First-principles data

compound & symmetry & theory & formation enthalpy [eV/atom] & measured \\
\hline
B1 calcium oxide & - & r2SCAN+rVV10 & -3.28 & formation enthalpy = -635.1 kJ/mol (cubic, 298 K) \\
CsZnScSeS2 & Cmc21 & hybrid DFT (HSE06) & -1.58 & - \\